Calculated properties

[DFT (r2SCAN)] Y4Ir2Ga [R-3m]: rigidity modulus = 30.7 GPa, Young's modulus (Y) = 83.2 GPa, Poisson ratio = 0.35, D_calc = 8.29 g/cm³, bulk modulus B = 95.0 GPa, universal anisotropy factor AU = 0.80
[r²SCAN+U] Zn3Al4Cr2O12 [C2/m]: rigidity modulus = 101 GPa, Young's modulus (Y) = 261 GPa, Poisson ratio = 0.29, D_calc = 4.88 g/cm³, bulk modulus B = 207 GPa, universal anisotropy factor AU = 0.53
[DFT (r2SCAN)] Mg2AgGa2 [P4/mbm]: rigidity modulus = 27.0 GPa, Young's modulus (Y) = 71.2 GPa, Poisson ratio = 0.32, D_calc = 5.23 g/cm³, bulk modulus B = 64.3 GPa, universal anisotropy factor AU = 0.66
[r²SCAN+rVV10] CsYTe2 [R-3m]: rigidity modulus = 18.3 GPa, Young's modulus (Y) = 45.8 GPa, Poisson ratio = 0.25, D_calc = 5.09 g/cm³, bulk modulus B = 31.0 GPa, universal anisotropy factor AU = 1.1
[DFT (r2SCAN)] BeCdGe2P4 [I-4]: rigidity modulus = 51.3 GPa, Young's modulus (Y) = 127 GPa, Poisson ratio = 0.24, D_calc = 4.08 g/cm³, bulk modulus B = 81.5 GPa, universal anisotropy factor AU = 0.40
[r²SCAN+U] rock-salt manganese(II) oxide [Fm-3m]: rigidity modulus = 68.1 GPa, Young's modulus (Y) = 179 GPa, Poisson ratio = 0.31, D_calc = 5.38 g/cm³, bulk modulus B = 161 GPa, universal anisotropy factor AU = 0.13 [expt.: shear modulus 67 GPa (polycrystal, 298 K), Young's modulus 173 GPa (cubic, polycrystal, 293 K), Poisson's ratio 0.302 (rock salt, 280 K, Hill average of single-crystal constants, pulse ultrasonics), density 5.4 g/cm³ (manganosite), bulk modulus 144 GPa (rocksalt (B1), Murnaghan fit, K' = 3.3, static compression)]
[DFT (r2SCAN)] Ca2VO3(AsO4) [Cm]: rigidity modulus = 34.8 GPa, Young's modulus (Y) = 91.8 GPa, Poisson ratio = 0.32, D_calc = 3.30 g/cm³, bulk modulus B = 81.8 GPa, universal anisotropy factor AU = 1.5
[DFT (r2SCAN)] La4Zn2N [C2/m]: rigidity modulus = 17.8 GPa, Young's modulus (Y) = 47.4 GPa, Poisson ratio = 0.33, D_calc = 6.36 g/cm³, bulk modulus B = 45.9 GPa, universal anisotropy factor AU = 0.73
[DFT (r2SCAN)] Mg2Zr2Pd3 [R3m]: rigidity modulus = 43.9 GPa, Young's modulus (Y) = 116 GPa, Poisson ratio = 0.32, D_calc = 6.88 g/cm³, bulk modulus B = 110 GPa, universal anisotropy factor AU = 0.00
[DFT (r2SCAN)] GdRu2P2 [I4/mmm]: rigidity modulus = 105 GPa, Young's modulus (Y) = 259 GPa, Poisson ratio = 0.23, D_calc = 8.87 g/cm³, bulk modulus B = 155 GPa, universal anisotropy factor AU = 0.41
[DFT (r2SCAN)] Ni2Zn [C2/m]: rigidity modulus = 74.8 GPa, Young's modulus (Y) = 198 GPa, Poisson ratio = 0.32, D_calc = 9.04 g/cm³, bulk modulus B = 184 GPa, universal anisotropy factor AU = 2.1
[DFT (r2SCAN)] La2RuPd3Ge4 [P-4m2]: rigidity modulus = 51.6 GPa, Young's modulus (Y) = 136 GPa, Poisson ratio = 0.32, D_calc = 8.57 g/cm³, bulk modulus B = 125 GPa, universal anisotropy factor AU = 0.23
[DFT (r2SCAN)] ScMgAu2Ga2 [P-3m1]: rigidity modulus = 38.9 GPa, Young's modulus (Y) = 102 GPa, Poisson ratio = 0.31, D_calc = 9.30 g/cm³, bulk modulus B = 85.2 GPa, universal anisotropy factor AU = 1.4
[DFT (r2SCAN)] hafnium indium carbide MAX phase: rigidity modulus = 101 GPa, Young's modulus (Y) = 244 GPa, Poisson ratio = 0.21, D_calc = 11.4 g/cm³, bulk modulus B = 139 GPa, universal anisotropy factor AU = 0.06 [expt.: density 11.57 g/cm³ (theoretical density from lattice parameters)]
[DFT (r2SCAN)] NaHg2O2I [P6_222]: rigidity modulus = 12.3 GPa, Young's modulus (Y) = 33.2 GPa, Poisson ratio = 0.35, D_calc = 7.40 g/cm³, bulk modulus B = 34.3 GPa, universal anisotropy factor AU = 4.1
[DFT (r2SCAN)] Y2CrIr3 [R-3m]: rigidity modulus = 70.4 GPa, Young's modulus (Y) = 186 GPa, Poisson ratio = 0.32, D_calc = 12.6 g/cm³, bulk modulus B = 173 GPa, universal anisotropy factor AU = 0.79
[DFT (r2SCAN)] TaNbMoFe [F-43m]: rigidity modulus = 93.9 GPa, Young's modulus (Y) = 244 GPa, Poisson ratio = 0.30, D_calc = 11.4 g/cm³, bulk modulus B = 203 GPa, universal anisotropy factor AU = 0.24
[r²SCAN+rVV10] Y2CuInSe4 [Cmcm]: rigidity modulus = 27.1 GPa, Young's modulus (Y) = 69.3 GPa, Poisson ratio = 0.28, D_calc = 5.58 g/cm³, bulk modulus B = 52.5 GPa, universal anisotropy factor AU = 0.50
[r²SCAN+rVV10] BaSrSb [P4/nmm]: rigidity modulus = 19.3 GPa, Young's modulus (Y) = 47.3 GPa, Poisson ratio = 0.23, D_calc = 4.79 g/cm³, bulk modulus B = 28.6 GPa, universal anisotropy factor AU = 0.43
[DFT (r2SCAN)] Heusler Co2MnSi: rigidity modulus = 129 GPa, Young's modulus (Y) = 328 GPa, Poisson ratio = 0.27, D_calc = 7.66 g/cm³, bulk modulus B = 238 GPa, universal anisotropy factor AU = 0.53
[DFT (r2SCAN)] Y4GeAs2 [I-42d]: rigidity modulus = 37.4 GPa, Young's modulus (Y) = 96.5 GPa, Poisson ratio = 0.29, D_calc = 5.70 g/cm³, bulk modulus B = 76.4 GPa, universal anisotropy factor AU = 0.27
[r²SCAN+rVV10] CaGa2Cl8 [C2/m]: rigidity modulus = 3.6 GPa, Young's modulus (Y) = 9.7 GPa, Poisson ratio = 0.35, D_calc = 2.52 g/cm³, bulk modulus B = 9.3 GPa, universal anisotropy factor AU = 4.5
[DFT (r2SCAN)] barium dititanate (BaTi2O5) [C2]: rigidity modulus = 70.5 GPa, Young's modulus (Y) = 180 GPa, Poisson ratio = 0.27, D_calc = 5.09 g/cm³, bulk modulus B = 129 GPa, universal anisotropy factor AU = 0.64 [expt.: density 5.2 g/cm³ (monoclinic, single crystal)]
[r²SCAN+rVV10] indium(III) telluride (In2Te3) [C2/m]: rigidity modulus = 16.8 GPa, Young's modulus (Y) = 42.3 GPa, Poisson ratio = 0.26, D_calc = 6.26 g/cm³, bulk modulus B = 29.2 GPa, universal anisotropy factor AU = 0.70 [expt.: In2Te3 (sphalerite, F-43m): density 5.8 g/cm³ (high-temperature form)]